{"formula": "hydrogen-terminated silicon (111) surface with one H on each topmost atom", "case": "one impact of a neutral 25 eV Ar atom, incident along the normal, aimed at a point 0.1 Å from the highest Si atom, on a line that passes 0.10 Å from H 1.5 Å above the top and 0.10 Å from Si at the top, slab at 0 K", "xc": "r2SCAN+rVV10 on r2SCAN geometries", "remark": "not checked against measurements; one trajectory, not a mean", "E(relaxed slab) + E(departed species at rest) − E(initial slab) − E(free projectile) [eV]": 9.17}